ωB97M-V/SMD//B3LYP-D4 with 12 explicit outer waters and a learned potential's vibrations gives the aqueous conversion of [In(C5H7O2)(H2O)4]²⁺ (octahedral, singlet, ligand bound by 2 carbonyl O) to [In(C5H7O2)(H2O)5]²⁺ (pentagonal bipyramidal, singlet, ligand bound by 2 carbonyl O) (balanced by liquid water; ligand, in any protonation state: acetylacetonate) (remark: not checked against measurements; unsure by about 10 kJ/mol) a standard Gibbs energy change at 25 °C of 24.0 kJ/mol. ωB97M-V/SMD//B3LYP-D4 gives the cleavage of the Si–O bond by HF in water for the Si(OSiH3)2(OH)-OH cluster model of SiO2 (3 additional explicit H₂O, etchant at 1 mol L⁻¹, associative reaction path) (remark: this method missed its lab check) a gas-phase electronic part of the Gibbs energy barrier at 25 °C of -0.3 kJ/mol, a continuum solvation part of the Gibbs energy barrier at 25 °C of -10.4 kJ/mol, a zero-point part of the Gibbs energy barrier at 25 °C of 9.2 kJ/mol, a thermal enthalpy part of the Gibbs energy barrier at 25 °C of -3.2 kJ/mol and an entropic (-TΔS) part of the Gibbs energy barrier at 25 °C of 60.1 kJ/mol. scalar-relativistic MP2 predicts that a pair of neutral Pd and Ta atoms in vacuum (head-on impact, CM-frame energies, lowest electronic state obtained) (remark: not checked against measurements; lacks spin-orbit coupling, which matters here) has a distance of closest approach (at 1 eV) of 1.751 Å, a distance of closest approach (at 3 eV) of 1.692 Å, a distance of closest approach (at 10 eV) of 1.567 Å, a distance of closest approach (at 30 eV) of 1.394 Å and a distance of closest approach (at 100 eV) of 1.165 Å. HSE06 hybrid DFT gives Sn on the Si site complexed with an O monovacancy in alpha-quartz SiO2 (space group P3221, #154) (charge -1, spin 1/2, about C1 symmetry, nucleus: O with 2 Si at 1.61 to 1.62 Å, 3.35 Å from the atom with the most spin) a principal ¹⁷O hyperfine value (smallest in size) of -14.0 MHz, a principal ¹⁷O hyperfine value (middle in size) of -14.1 MHz, a principal ¹⁷O hyperfine value (largest in size) of -18.2 MHz and a core-polarization part of the isotropic ¹⁷O hyperfine coupling of 0.70 MHz. PBE0-D3(BJ)//ωB97X-D3(BJ) gives the gas-phase reaction e + OsOCl4 → OsCl4 + O⁺ + 2e (remark: not checked against measurements; a ground state's spin is unsure) a thermochemical threshold energy at 0 K of 18.32 eV. rev-vdW-DF2 predicts that the band of the umbrella of GeH3 bonded to Si (one mode per cell) at the reacting site after the step GeH4(g) → GeH3* + H* (at an adatom and the nearest rest atom (bare Si and bare Si)) on clean Si(111)-2×2 with adatoms (A_cell = 1.5 nm²) (remark: not checked against measurements; the product may have lower forms) has an infrared intensity (per cell, field normal to the surface) of 190 km/mol. r²SCAN+rVV10 gives the LaNiO3(001)/Pca2_1-ZrO2(001)/LaNiO3(001) heterostructure in short circuit with LaO electrode termination at both interfaces (8 cation planes thick, cubic perovskite LaNiO3 strained to fit the film, abrupt single-domain model, polarization counted from cubic fluorite, at the interface that the polarization points toward) (remark: not checked against measurements; the electrode is strained by up to 5.7%; an electrode reconstructed) an areal density of contacts from the film's Zr to the electrode's La of 30.0 per nm², a shortest length of contacts from the film's Zr to the electrode's La of 3.60 Å and a mean length of contacts from the film's Zr to the electrode's La of 3.67 Å. r²SCAN-D4//ωB97X-D3(BJ) gives the gas-phase dissociative ionization e⁻ + WHCl2 → WHCl + Cl⁺ + 2 e⁻ (remark: not checked against measurements) a thermochemical threshold energy at 0 K of 17.57 eV. ωB97X-D3(BJ) predicts that the homogeneous gas-phase protolytic reaction between WOF4 and N2H4 producing WO(NH2NH)F3 and HF has a W-N distance (new bond in the first product) of 1.92 Å, a W-N Mayer bond order (new bond in the first product) of 1.39, a Hirshfeld charge on the W in the first product of 0.85 e, a H-F distance (new bond in the second product) of 0.93 Å and a H-F Mayer bond order (new bond in the second product) of 0.97. harmonic transition-state theory on r²SCAN+rVV10//rev-vdW-DF2 gives H2* + O* → OH* + H* on Ru(0001) (remark: the same calculation in rev-vdW-DF2 missed its lab check on barriers) a log10 of the forward rate constant in s⁻¹ (200 °C, per site at unit coverages) of -0.6, a log10 of the forward rate constant in s⁻¹ (300 °C, per site at unit coverages) of 1.7, a log10 of the forward rate constant in s⁻¹ (400 °C, per site at unit coverages) of 3.3 and a log10 of the backward rate constant in s⁻¹ (300 °C, per site at unit coverages) of 3.1. rev-vdW-DF2//r²SCAN+rVV10 predicts that the reaction O(surface) + F2(g) → 2 F(surface) + 1/2 O2(g) on fluorinated bixbyite In2O3(111), with 3.4 bridging F per nm², after replacing 3.4 O per nm² by 2 F each (1.78 nm² cell) (remark: not checked against measurements; a rebuilt layer, which a real surface needn't reach) has a mean reaction energy (from zero up to this coverage) of -4.12 eV. LAK + Boltzmann transport gives C1 (fluorite) PtAl2(110) with one N* adsorbate per cell (slab supercell with a 148 Å² surface area per side) (remark: the same calculation in r2SCAN missed its lab check on pure metals) a diffuseness 1 - p of electron scattering (share of drift momentum lost, 0 if specular) of 0.657, an added resistivity times thickness per surface of a thick film (averaged over current directions) of 9.56 μΩ cm nm, an added resistivity times thickness per surface of a thick film (current along [1-10]) of 9.10 μΩ cm nm, an added resistivity times thickness per surface of a thick film (current along [001]) of 10.02 μΩ cm nm, a diffuse-scattering cross-section per defect of 44.6 Å² and a rise in resistivity times thickness over the clean surface's, scaled to one defect per nm² of 6.49 μΩ cm nm. ωB97M-V//r²SCAN+rVV10 predicts that the reaction O-H* + Ru(tmm)(CO)3 → O-Ru(CO)3(tmm·H)* (Ru(tmm)(CO)3 = tricarbonyl(trimethylenemethane)ruthenium) at a full inhibitor layer of butylphosphonic acid (bound by BuPO3H2 + OH* → PC4H10O3* + H2O; 3.3 per nm²), less one molecule per cell, on amorphous HfO2 with 6.7 OH per nm² (1.19 nm² cell) (remark: not checked against measurements; a product has no bond to the surface, and might desorb; one patch of a glass that a learned potential made) has a reaction energy (from the separated reactants to the adsorbed products) of -0.58 eV. RPBE//rev-vdW-DF2 predicts that the surface reaction CHNH2_ads → CHNH_ads + H_ads on single-crystal Cu(111) has an activation barrier from the adsorbed reactant of 1.15 eV. rev-vdW-DF2 predicts that the reaction SiCl2I* → SiClI* + Cl* on Ru/Si-terminated CsCl-type RuSi(110) (remark: the saddle has no imaginary mode on a rigid slab) has a Cl-Si distance in the transition state (breaking bond) of 3.82 Å, a net Bader charge on the adsorbate in the transition state of -0.19 e and a zero-point correction to the forward barrier of -0.02 eV. HSE06 on r²SCAN geometries predicts that diamond-structure Si (Fd-3m) in which Te replaces 1.56% of the atoms (N_Te = 7.7×10²⁰ cm⁻³) (neutral dopants in a periodic supercell, undoped r2SCAN lattice parameters, without SOC) (remark: this method missed its lab check) has a computed change in the band gap on doping (between the host-like band edges) of -0.133 eV.